Computed values

Crystal	Symmetry	System	Theory	Remark	Result
the reaction 7 Al(C2H5)3(g) + [NiCl2]2(g) → Ni2Al3(s) + 4 Al(C2H5)2Cl(g) + 13 C2H4(g) + 13/2 H2(g)	-	-	RPBE//rev-vdW-DF2	this method missed its lab check, putting depositions too far uphill	electronic energy change of the reaction, ΔE 1.13 eV; Δ_rG at 200 °C, p_i = 1 bar for every gas -9.74 eV; Δ_rG at 300 °C, p_i = 1 bar for every gas -11.63 eV; Δ_rG at 400 °C, p_i = 1 bar for every gas -13.51 eV
Ba:ZrO₂ in the antipolar Pbca phase, 6.25 cation% Ba, with compensating V_O on 3.12% of O sites	-	clamped to the polar phase's (001) plane at -2% biaxial strain, in its own lowest orientation, one quasi-random Zr30Ba2O62 cell	DFT-r2SCAN	not checked against measurements	relative energy with respect to the ferroelectric Pca2_1 film -46.0 meV per formula unit
the aqueous cleavage of the Si-O bond of SiF3-OSiH3 (a cluster model of SiO2) by H3PO4 with H3O⁺	-	3 further explicit waters, etchant at 1 mol/L, its parts already together, associative path	LC-ωPBE-D3(BJ)/SMD//B3LYP-D4	this method missed its lab check	G_rel of the reactant complex (RC) at 25 °C, with the infinitely separated reactants set to zero 34.6 kJ mol⁻¹; Gibbs free energy change at 25 °C from the separated reactants to transition state 1 (Si-O bond-forming step) 43.5 kJ mol⁻¹; Gibbs free energy at 25 °C of adduct intermediate Int1 referenced to the infinitely separated reactants 22.5 kJ mol⁻¹; Gibbs free energy of the second transition state (H transfer) relative to the separated reactants at 25 °C 41.1 kJ mol⁻¹; relative Gibbs energy of the adduct INT2 (25 °C, separated reactants as zero) 40.3 kJ mol⁻¹; G(product complex) − G(separated reactants) at 25 °C 32.3 kJ mol⁻¹
clean (0001) face of Al₂O₃ in the alpha phase	-	W atom (in Cl2OW; bonded to O and 2 Cl, and to 2 O of the surface) of reacted WOCl4 (split into Cl2OW (on Al and O) and 2 × Cl (on Al)), coverage 0.73 per nm²	PBEsol ΔSCF on r2SCAN+rVV10 geometries	not checked against measurements; other products may be lower; less sure, as electrons probably drifted into a level that the hole pulls down; less sure for a transition metal in a compound	W 4f7/2 core-electron binding energy shift (ΔCEBE) from W attached to O and 4 Cl in gaseous WOCl₄ -2.10 eV
cubic RuTi	Pm-3m	interstitial chlorine, most stable site, Cl next to 2 Ru and 4 Ti, Cl taken from Cl2 gas	r2SCAN+rVV10 on rescaled r2SCAN geometries	not checked against measurements	energy of solution ΔE_sol (ZPE not included) 5.00 eV; heat of solution with the ZPE correction calculated in r2SCAN 5.06 eV
SiH₂I adsorbate on the Si-terminated (011) surface of IrSi (axis setting b < a < c) precovered with 19.1 Ir atoms per nm²	-	1.57 nm² cell	optB88-vdW//rev-vdW-DF2	the same calculation in rev-vdW-DF2 missed its lab check on clean surfaces; the surface itself rearranges; an adsorbed state may be short-lived	energy of formation from SiH₄(g), HI(g) and H₂(g) -2.83 eV
C-doped AlSb (F-43m, 6.25% of Al sites substituted, 1.1×10²¹ cm⁻³)	-	periodic array of neutral dopants, at the undoped r2SCAN+rVV10 lattice, no spin-orbit coupling	LAK on r2SCAN geometries	not checked against measurements	fraction of the conduction band edge state on carbon 5.5 %; conduction band edge spin splitting (minority minus majority) 0.054 eV
Au interstitial in a-La₂O₃	-	charge 0, mean over cells' lowest sites	DFT-r2SCAN	a learned potential made the glass; charge or spin leaves the guest in some cells	Q_B(Au) -0.22 e; net spin magnetization 1 μB